We ran SCAN+rVV10 on Y2AsTe (space group R3m, No. 160) and found that its ΔE_f is -1.67 eV atom⁻¹.
We ran r²SCAN on MgZn2O3 (space group I-4m2) (at 2 GPa) and found that its lattice parameter a is 3.223 angstrom, its cell parameter along the c axis is 13.49 angstrom, its crystallographic density D_x is 4.814 g/cm3, its average distance from each atom to its closest neighbor is 1.961 angstrom, its smallest first-neighbour distance of zinc is 1.970 angstrom and its distance from zinc to the furthest atom in its first coordination sphere is 1.973 angstrom.
When La2Ni2AlSi (space group P4mm) is calculated with PBEsol, the ΔE_f is -0.60 eV atom⁻¹.
When Y2PtPd (space group Fm-3m) is calculated with PBEsol, the stiffness matrix element C44 is 38.60 GPa, the isotropically averaged Drude plasma energy is 5.926 eV, the (ρλ)_avg over directions is 10.01 10⁻¹⁶ Ω m², the Poisson's ratio from the Hill-averaged bulk and shear moduli is 0.347, the speed of sound (longitudinal, polycrystalline) is 4.108 km s⁻¹ and the polycrystalline transverse sound velocity is 1.989 km s⁻¹.
When Ta2NbPd (space group P4/mmm, No. 123) is calculated with r²SCAN, the ΔE_f is -0.11 eV atom⁻¹.
We ran r²SCAN on Hg2Cd4TeSSe4 (space group Cm, No. 8) and found that its mean atomic volume is 29.5 A^3/atom.
When ordered InP0.5As0.25Sb0.25 (space group P3m1, No. 156) is calculated with GFN1-xTB (tight binding) (remark: without LO-TO splitting), the top zone-centre optical mode is 331 cm⁻¹.
When AgZnVO4 (space group I-4) is calculated with PBEsol, the mean high-frequency relative permittivity is 4.420, the zero-frequency electronic refractive index (directional average) is 2.102 and the optical anisotropy Δn (n_e − n_o) is 0.131.
We ran PBEsol on LaBiO2S (space group P3m1, No. 156) and found that its mean atomic volume is 18.7 A^3/atom.
When W3P (space group Pm-3n) is calculated with TM, the average DOS within approximately ±0.2 eV of the Fermi level is 0.554 states/eV per atom.
When SnAgSb (space group P4/nmm, No. 129) is calculated with PBEsol, the ΔE_f is 0.06 eV atom⁻¹.
When YScCdAg (space group F-43m, No. 216) is calculated with HSE06, the average DOS within approximately ±0.2 eV of the Fermi level is 0.610 states/eV per atom and the ⟨v_F⟩ is 5.532 10⁵ m/s.
When ordered In0.2Sc0.2Al0.6N (space group R3m, No. 160) (+2.4% uniaxial strain along [0001]) is calculated with MACE-MPA-0 (machine-learned potential), the mean atomic volume is 12.7 A^3/atom.
We ran LC-ωPBE on LiInGeF6 (space group P312, No. 149) and found that its K_0 is 27 GPa.
When SrSc2ZrO6 (space group P-3m1, No. 164) is calculated with PBEsol, the CBM effective mass is 1.08 m_e.
We ran PBEsol on BaSrBi2S5 (space group Cm, No. 8) (+1.2% shear strain between [100] and [010]) and found that its static dielectric constant ε_0 is 38.0.
When Y3NiCu2Al3 (space group P-62m, No. 189) is calculated with PBEsol (remark: without LO-TO splitting), the top zone-centre optical mode is 293 cm⁻¹.
We ran AM05 on Mg3Pt3Ge (space group R-3m) (on the lattice of Mg3Rh3Ge) and found that its average DOS within approximately ±0.2 eV of the Fermi level is 0.372 states/eV per atom.
When LaPtAsO6 (space group P312, No. 149) is calculated with MACE-MPA-0 (machine-learned potential), the K_0 is 144 GPa.
When ordered AgAlSTe0.5Se0.5 (space group P1, No. 1) is calculated with PET-OMAD-S (machine-learned potential), the min. optical phonon freq. at Γ (imag. as negative) is 30.86 cm⁻¹.
We ran r2SCAN+rVV10 on SrCaZrPbO6 (space group R3, No. 146) (+1.6% uniaxial strain along [1-100], other dimensions held) and found that its energy difference ΔE with respect to the unstrained lattice is 2.816 meV per atom and its applied uniaxial stress (σ > 0 for tension) is 4.004 GPa.
We ran PET-MAD-S 1.6 (machine-learned potential) on In2SeS (space group Pmn21) and found that its polycrystalline shear modulus in the Voigt-Reuss-Hill approximation is 19.87 GPa, its Young's modulus (Voigt–Reuss–Hill average) is 48.92 GPa, its Poisson's ratio from the Hill-averaged bulk and shear moduli is 0.231, its speed of sound (longitudinal, polycrystalline) is 3.243 km s⁻¹, its polycrystalline transverse sound velocity is 1.918 km s⁻¹ and its elastic-constant Debye temperature T_D is 213.0 K.
When LuSc2InN4 (space group Pmmm, No. 47) is calculated with PET-OMat-S (machine-learned potential), the K_0 is 182 GPa.
We ran HSE12s on B3N2As (space group I-4m2, No. 119) (at 5 GPa) and found that its calculated E_g is 1.62 eV.